[rev-vdW-DF2] HI* → H* + I* on Si-terminated NbSi2(10-12) (remark: the surface itself rearranges): transition-state I–H bond length for the bond being broken = 1.71 angstrom, magnitude of the TS imaginary frequency with the slab atoms held fixed = 417 1/cm, Bader charge on the adsorbate in the transition state (net) = -0.03 e, change in forward activation energy on including zero-point energy = -0.05 eV
[a mean-field microkinetic model on optB88-vdW//rev-vdW-DF2 (worse than guessing on published processes)] deposition of ruthenium on Ru(0001) by thermal ALD cycles of Ru(CH2CHCH2)2(1,5-C8H12)/H2, doses: 10 Pa for 2 s then 100 Pa for 10 s, with 5 s purges, cod: 1,5-cyclooctadiene (remark: this model missed its lab check; the model has no sink for the precursor's carbon, so any that stays limits growth; no growth of Ru, with solid C favoured; that may be false, as this functional puts deposition too far uphill): net per-cycle Ru growth at 100 °C = 0.00 atoms/nm², net per-cycle Ru growth at 200 °C = 0.00 atoms/nm², net per-cycle Ru growth at 300 °C = 0.00 atoms/nm²
[r²SCAN] amorphous In-Ga-Zn-O (In:Ga:Zn = 1:2:1), O atom (neighbours Ga at 1.94 Å (which has 5 O), Zn at 2.05 Å (4 O), Zn at 2.15 Å (4 O), In at 2.34 Å (6 O); 2.47 Å from the defect) at interstitial H (charge 0; as H on metal; nearest metals Zn at 1.7 Å, Ga at 2.5 Å, Ga at 2.8 Å, Ga at 2.9 Å and In at 2.9 Å) (remark: a learned potential made the glass; this form is never the stable one in HSE06): ¹⁷O Fermi contact term = -30.0 MHz, oxygen-17 principal hyperfine parameter A of smallest magnitude = -10.4 MHz, intermediate-magnitude ¹⁷O A-tensor principal component = -10.6 MHz, principal value of A(¹⁷O) with the largest magnitude = -69.0 MHz
[G₀W₀@r2SCAN + r2SCAN relaxation energies] rutile magnesium difluoride, substitutional germanium impurity at the magnesium site (GeMg) (remark: an unsure finite-size correction; the host's gap may be too narrow; not converged with the cell's size; not checked against measurements): transition level (2+/0) above E_v = 6.16 eV
[r2SCAN on r2SCAN+rVV10 geometries] pristine β-Si3N4(0001), surface Si atom (bonded to 3 N, and to Cl of the adsorbate; 0.3 Å below the adsorbate-free surface's top heavy atom) beside reacted SiCl4 (split into Cl3Si (on N and Si) and Cl (on Si)), adsorption density 0.67 nm⁻² (remark: the surface is metastable, as it has a lower form; other products may be lower): Bader charge on Si in the ground state = 2.97 e, Q_Bader of Si (final state, incl. core-hole charge) = 2.75 e
[HSE06 on r2SCAN geometries] amorphous InGaZnO4 (cooled at 3 K/ps), O atom (bonded to 1 In and 2 Ga; 3.63 Å from the defect) at interstitial H (charge -1; as H on metal; nearest metals Ga at 1.6 Å, Zn at 2.0 Å, Ga at 2.7 Å, Ga at 2.8 Å and Zn at 3.0 Å) (remark: such values missed their lab check; a learned potential made the glass; usually not the lowest form at this charge): C_Q(¹⁷O) = 5.39 MHz
[r2SCAN+rVV10] isolated Ir atom on pristine Pnma-NiSi(010) (b < a, c) (remark: this method missed its lab check on barriers; the adatom is metastable, as it's lower once it enters or rearranges the surface; probably depends on the cell's size; the thin slab distorts; the surface is metastable, as it has a lower form): hopping diffusion barrier E_hop along the lowest-barrier direction = 1.832 eV, hopping diffusion barrier along the second easiest direction = 3.136 eV
[HSE06 ΔSCF on r2SCAN+rVV10 geometries] (101) face of alpha-cristobalite SiO2 carrying 4.9 hydroxyls per square nanometre as single silanols, O atom (in C4H10AlO4; bonded to 2 O) of the adsorbed product of the step O-AlMe(OiPr)* + O3 → O-Al(OiPr)(OOOMe)* (earlier: AlMe2(OiPr) monomer binds at O-H and loses Me as CH4), adsorption density 0.61 nm⁻² (remark: not checked against measurements; the product may have lower forms; less sure, as electrons probably drifted into a level that the hole pulls down): core-level O 1s binding-energy shift (relative to O bonded to 2 O in gaseous O3) = -6.65 eV
[RPBE on rescaled rev-vdW-DF2 geometries] ferromagnetic Ni(100) slab with one B-for-Ni substitution 1.7 Å below the surface (remark: the same calculation in rev-vdW-DF2 missed its lab check on pure metals): energy to replace one nickel atom with boron, referred to gaseous BH3 less 3/2 H2 and to ferromagnetic solid nickel = -0.45 eV, E_seg (vs. equivalent site 5.2 Å deep, negative when this site is preferred) = -0.38 eV
[r2SCAN+rVV10] Ge(100)-(2×1), with one H on each dimer atom, band of the rock of CH3 bonded to N (mixed with the antisymmetric deformation of CH3 bonded to N; the highest in wavenumber of 3 such; 3 modes per cell) at the reacting site after the step Ge-H* + Hf(NMe2)4 → Ge-Hf(NMe2)3* + HNMe2, 1.3 nm² cell (remark: the product may have lower forms): intensity-weighted ⟨ν̃_harm⟩ = 1284 1/cm
[ωB97M(2)//PBE0-D3(BJ)] gas-phase reaction TaCl4(NHEt) → TaCl4 + NHEt (remark: not checked against measurements): BDE at 298 K = 343.2 kJ/mol
[r²SCAN] amorphous ternary oxide containing indium and zinc in a mole ratio of 1 to 3, O atom (bonded to 2 In and 2 Zn at 2.07 to 2.15 Å), quenched structure 2, no defects (remark: such values missed their lab check; a learned potential made the glass): C_Q(¹⁷O) = 3.59 MHz, asymmetry η_Q of the quadrupole coupling tensor = 0.47
[r²SCAN] H_i in a-In-Ga-Zn-O (In:Ga:Zn = 1:1:4), E_F at CBM, ½H2 as reference state, 156-atom structure no. 4 (remark: a learned potential made the glass; not checked against measurements; includes a lasting rearrangement of the glass): formation energy of a hydroxyl with two nearby trapped electrons at the most stable site in charge state -1 = -0.52 eV
[r²SCAN] gallium(III) nitride (GaN) [P6_3mc], Sn on Ga's site at the prismatic stacking fault on (11-20), R = 1/2[1-101], q = +1: QTAIM charge of Sn in the site adjacent to the fault plane = 2.02 e, d_NN(Sn), site closest to fault plane = 2.02 angstrom, net atomic charge of Sn from Bader analysis, far from the fault = 2.05 e, shortest interatomic distance to Sn at a site far from the fault = 2.042 angstrom
[PBEsol] the Sc adatom on Al/Sc-terminated L12 Al3Sc(100), ideal cut, lowest-energy termination (remark: the same calculation in r2SCAN missed its lab check on pure metals' adatoms; uses lower magnetic states in which it wasn't relaxed): saddle-point energy for migration relative to the initial site = 0.35 eV, effective diffusion barrier, formation energy plus migration barrier, stoichiometric crystal at 300 °C = 2.97 eV
[PBEsol] vacancy left by removing one Rh atom from the Rh/Si-terminated (010) surface of MnP-type RhSi, unreconstructed (remark: the same calculation in r2SCAN missed its lab check on pure metals' adatoms): barrier height for migration along the [100] direction = 1.04 eV, ΔE_f + ΔE_m for diffusive transport along [100], stoichiometric crystal at 300 °C = 1.89 eV
[r2SCAN+rVV10] single F atom on clean rutile-phase SnO2(110), 0.78/nm² coverage (remark: the gap nearly closes, so it's sensitive to the cell and method): surface deformation energy = 0.77 eV, adsorbate-surface interaction energy E_int at the adsorbed geometry = -3.37 eV, dispersion component of the adsorption energy from the nonlocal correlation functional = -0.09 eV, change in zero-point energy upon adsorption = 0.05 eV, maximum adsorbate vibrational wavenumber (harmonic approximation) = 602 1/cm
[r²SCAN] Σ97 (940)[001] symmetric tilt grain boundary in fcc Al (remark: not checked against measurements): work of decohesion to relaxed, pristine free surfaces = 1.61 J/m², bulk W_sep on the GB planes = 2.31 J/m²
[PBE0-D3(BJ)//ωB97X-D3(BJ)] the gas-phase ion-pair formation e⁻ + WCl5(SMe2) → WCl4(SMe2)⁺ + Cl⁻ + e⁻ (remark: not checked against measurements): thermodynamic threshold (T = 0 K) = 6.57 eV
[PBEsol ΔSCF on HSE06 geometries] Al2O3 on GaN(0001), Ga atom (bonded to 1 H at 1.76 Å and 4 N at 1.99 to 2.03 Å; bonded to the added H; 1.6 Å into the GaN from the interface at the N face (000-1) of GaN) at interstitial H (charge -1; 2.2 Å into the GaN from the interface at the N face (000-1) of GaN) in a stack (remark: atoms' shifts narrowly missed their lab check; one small model of the interface; the glass has partly ordered): Ga 2p binding energy shift referenced to the average in the interior of defect-free GaN = -0.47 eV, Ga 2p binding energy shift due to initial-state effects, relative to the line averaged over the GaN interior before the defect is introduced = -0.52 eV, contribution of final-state effects to the gallium 2p XPS peak shift from the mean position inside the GaN without the defect = 0.05 eV
[PBE0-D3(BJ)/SMD//B3LYP-D4 with no outer waters and a literature proton hydration energy] ionic dissociation of C5H2F6O2 in liquid H2O yielding C5HF6O2⁻ + H⁺, ligand, in any protonation state: hexafluoroacetylacetonate (remark: the same calculation in ωB97M-V/SMD missed its lab check; the method's mean absolute error on like measurements is 3.8 log units): acid ionization constant (pK_a) at 25 °C = 1.8
[a mean-field microkinetic model on r2SCAN+rVV10//rev-vdW-DF2 (worse than guessing on published processes)] NiSi2 thermal ALD (Ni(CH2CHCH2)Cp/purge/SiH3Cl/purge) on Si-terminated NiSi2(111), doses: 10 Pa for 2 s then 100 Pa for 10 s, with 5 s purges (remark: this model missed its lab check; growth from the precursor alone may be false; the model has no sink for the precursor's carbon, so any that stays limits growth; some by-products' volatility is assumed; saturation is unsure, as dense layers rebuild the surface; self-limited growth, off the film's composition, with solid C favoured): net per-cycle Ni growth at 400 °C = 0.68 atoms/nm², net per-cycle Si growth at 400 °C = 0.33 atoms/nm²
[r²SCAN] lead sulphide (PbS) [Fm-3m], (110) face, bulk cleaved between atomic layers separated by 2.11 Å, 16.9 Å slab with Pb and S in each outermost layer, after relaxation in the 1×1 in-plane cell (remark: may depend on the slab's thickness; may be a surface state): E_vac − E_HOMO = 4.69 eV
[B2GP-PLYP-D3(BJ)//ωB97X-D3(BJ)] gas-phase dissociative electron attachment e⁻ + PtMe2(cod) → PtMe(cod)⁻ (rearranged) + CH3, cod: 1,5-cyclooctadiene (remark: not checked against measurements): thermodynamic threshold (T = 0 K) = 1.75 eV